When a vacant Si site near the boundary between HfSiO₄ and a Si(001) substrate (4-fold Si-coordinated site in Si, 1.8 Å away from interface 1, where the upper Si(001) face meets HfSiO₄) is calculated with r2SCAN (remark: one site in one model; a nearby site is lower; a lower state of another sort isn't counted; the defect moves or rebonds away from this site; includes a wider rearrangement of the stack; the same calculation in HSE06 missed its lab check), the effective correlation energy U_eff at charge state +1 is 0.63 eV.